Simulation summary

compound; symmetry; case; theory; remark; specific surface energy [J m⁻²]
La1 Ni1 Si1 (110); I41md; film thickness 7.3 Å; PET-OMat-S (machine-learned potential); -; 1.06
Ag2 Cu1 Sn1 (100); P21/m; film thickness 9.8 Å; MACE-MPA-0 (machine-learned potential); -; 0.58
wurtzite MgTe (10-10); -; film thickness 4.0 Å; PET-MAD-S 1.6 (machine-learned potential); -; 0.28
Nb1 Ni1 O4 (001); P2/c; film thickness 9.9 Å; PBEsol; -; 1.09
Cu3Sn; P63/mmc; (0001) surface, 8.5 Å film; LDA; doubtful: it includes the strain energy of another functional's geometry; 1.29
Al1 Si1 Y1 (100); Cmcm; film thickness 6.0 Å; MACE-MPA-0 (machine-learned potential); -; 1.26
Au2 Br3 Cl3 Cs2 (110); Fmm2; film thickness 8.0 Å; PET-OMAD-S (machine-learned potential); -; 0.07
As2 Ga3 Sb1 (100); C2; film thickness 18.5 Å; PBEsol; -; 0.60
Ge1 Ir1 Nb1 (010); Pnma; film thickness 5.9 Å; PBE; -; 2.26
BeCdSSe; R3m; (11-20) surface, 3.9 Å film; TPSS; doubtful: it includes the strain energy of another functional's geometry; 0.21
chalcopyrite CuAlSe2; I-42d; (110) surface, 10.0 Å film; PET-OMAD-S (machine-learned potential); -; 0.41
Co1 Fe1 Ni1 (010); Imm2; film thickness 3.5 Å; MACE-MPA-0 (machine-learned potential); -; 2.22
Co2 Ni1 Si6 (10-10); P-3m1; film thickness 6.5 Å; LDA; -; 2.23
Ca2GaSn; Amm2; (010) surface, 6.8 Å film; PBE; doubtful: it includes the strain energy of another functional's geometry; 0.84
Cd1 Se1 Te1 Zn1 (11-20); R3m; film thickness 4.3 Å; PBE; -; 0.19
W2MoSi6; C222; (001) surface, 19.9 Å film; PBE; -; 1.97